Simulation summary

Q: What does hybrid DFT (HSE06) give for Pd3Al (Cmmm, orthorhombic) (remark: doubtful: it includes the strain energy of another functional's geometry)?
A: The formation energy is -0.7 eV atom⁻¹.

Task: estimate the mTASK result for Ag2HgGeO4 (C2, monoclinic).
Answer: calculated bandgap 0.8 eV

Task: estimate the DFT-PBEsol result for Ti3IrCo2 (P-3m1, trigonal) (+2% uniaxial strain parallel to [1-100]).
Answer: V/N 14 A^3/atom

Task: estimate the DFT (LDA) result for CaAgBi2 (P4/nmm, tetragonal) (remark: without LO-TO splitting).
Answer: top zone-centre optical mode 176 1/cm

Q: What does DFT (LDA) give for SbTeSe4 (P2/m, monoclinic) (remark: doubtful: it includes the strain energy of another functional's geometry)?
A: The energy relative to the C2/c ordering is -1.247 meV per atom.

Q: What does DFT-PBEsol give for Sr2Zn3Ga4Pb (P-4m2, tetragonal) (-0.8% uniaxial strain parallel to [110])?
A: The V/N is 21 A^3/atom.

Task: estimate the DFT-PBEsol result for Y2Mn3FeSi4 (P-4m2).
Answer: magnetic moment 0.6 μB per atom

Q: What does DFT (r2SCAN) give for Li4CuBr5 (R3m, rhombohedral)?
A: The electron effective mass is 0.38 m_e.

Q: What does DFT (r2SCAN) give for CaAu2GeS2Se2 (P21212, orthorhombic)?
A: The electron effective mass is 0.37 m_e.

Task: estimate the BLYP result for Fe5Co3 (I4/mmm, tetragonal).
Answer: electronic density of states near the Fermi level (within about 0.2 eV) 0.552 states/eV per atom, spin polarisation near the Fermi level -48.33 % and maximum site-projected spin moment 2.665 μB

Task: estimate the MACE-MPA-0 (machine-learned potential) result for Co7Ag (Fmm2, orthorhombic).
Answer: formation energy 0.2 eV atom⁻¹

Q: What does rSCAN give for CrRh2Sn (I4/mmm, tetragonal)?
A: The electronic density of states near the Fermi level (within about 0.4 eV) is 0.472 states/eV per atom and the maximum site-projected spin moment is 2.908 μB.